{"formula": "GaMn8Nb3", "sg": "P3m1", "xc": "DFT (r2SCAN)", "logarithmic volume derivative of the magnetic moment": 1.97, "incompressibility K [GPa]": 88.5}
{"formula": "RuIrO4", "sg": "I41md", "xc": "DFT (r2SCAN)", "reflectance at 450 nm [%]": 18, "reflectance at 550 nm [%]": 22, "reflectance at 633 nm [%]": 42, "reflectance at 650 nm [%]": 44}
{"formula": "Pd2ZrMg2", "sg": "Cmmm", "xc": "DFT (r2SCAN)", "distance between the nearest magnesium and palladium atoms [Å]": 2.74, "distance between the nearest zirconium and palladium atoms [Å]": 2.88}
{"formula": "La4Co", "sg": "I41/amd", "xc": "DFT (r2SCAN)", "ΔH_f [eV per atom]": -0.1}
{"formula": "GaIrNiCo", "sg": "F-43m", "xc": "DFT (r2SCAN)", "reflectance at 450 nm [%]": 44, "reflectance at 550 nm [%]": 54, "reflectance at 633 nm [%]": 65, "reflectance at 650 nm [%]": 66}
{"formula": "W2YGdSi2C", "sg": "Cm", "xc": "DFT (r2SCAN)", "volume [Å³/atom]": 18}
{"formula": "Zn2Rh3Ni", "sg": "Cmmm", "xc": "DFT (r2SCAN)", "average QTAIM charge of Ni [e]": 0.31, "average QTAIM charge of Rh [e]": -0.40, "average QTAIM charge of Zn [e]": 0.45}
{"formula": "SmCsS2", "sg": "P63/mmc", "xc": "r²SCAN+rVV10", "average atomic basin volume of cesium from Bader analysis [Å³]": 35.8, "average atomic basin volume of samarium from Bader analysis [Å³]": 18.1, "average atomic basin volume of sulfur from Bader analysis [Å³]": 32.8}